{"formula": "FeCo4Ga3", "sg": "P4/mmm", "xc": "r²SCAN+rVV10", "remark": "doubtful", "spin polarisation near the Fermi level [%]": 22.59}
{"formula": "Cr2NbMoN4", "sg": "P3m1", "case": "neutral N interstitial (N_i), 32-atom host supercell", "xc": "r²SCAN+rVV10", "remark": "doubtful", "spin polarisation near the Fermi level [%]": 11.55, "largest spin moment on one atom [μB]": 2.386}
{"formula": "TiPd2Zn", "sg": "I4/mmm", "case": "V substituting for Ti, 1 in 8", "xc": "HSE06", "remark": "doubtful: the cells may be in different spin or electronic states, so their differences needn't come from the stated change", "spin polarisation near the Fermi level [%]": -0.68}
{"formula": "Ba2TiFeO6", "sg": "Fm-3m", "case": "neutral Fe vacancy, 40-atom cell", "xc": "r²SCAN", "remark": "doubtful", "spin polarisation near the Fermi level [%]": 47.60, "net spin moment of the cell [μB]": 8}
{"formula": "L12 VPd3", "case": "Ge atom occupying a Pd lattice site (Ge_Pd), substituted fraction x = 1/24", "xc": "LDA", "spin polarisation near the Fermi level [%]": 80.91, "largest spin moment on one atom [μB]": 1.697}
{"formula": "YbNi4Cd", "sg": "F-43m", "xc": "PBEsol", "spin polarisation near the Fermi level [%]": -19.23, "largest spin moment on one atom [μB]": 0.206}
{"formula": "Rh3Co", "sg": "P63/mmc", "xc": "r²SCAN", "spin polarisation near the Fermi level [%]": -14.61, "largest spin moment on one atom [μB]": 2.268}
{"formula": "Ba3CaRu2O9", "sg": "P-3m1", "case": "Cu atom occupying a Ru lattice site (CuRu), 25% Cu-doped", "xc": "PBEsol", "spin polarisation near the Fermi level [%]": 32.27}
{"formula": "Ti2In5", "sg": "P4/mbm", "case": "Mn substituting for Ti, 1 in 8", "xc": "r²SCAN+rVV10", "spin polarisation near the Fermi level [%]": 9.20, "largest spin moment on one atom [μB]": 4.043}
{"formula": "MnCu3Al6", "sg": "P3m1", "case": "(11-20) surface, 4.1 Å slab", "xc": "HSE12s", "spin polarisation near the Fermi level [%]": -13.47, "largest spin moment on one atom [μB]": 4.431}
{"formula": "ScIrCoSn", "sg": "F-43m", "case": "(110) surface, 4.4 Å film", "xc": "r²SCAN", "spin polarisation near the Fermi level [%]": -1.78, "largest spin moment on one atom [μB]": 1.457}
{"formula": "chromium diboride", "sg": "P63/mmc", "case": "neutral B vacancy (VB) (site 3 of 3), 48-atom host supercell", "xc": "MS0", "remark": "doubtful", "spin polarisation near the Fermi level [%]": -4.60, "largest spin moment on one atom [μB]": 1.879}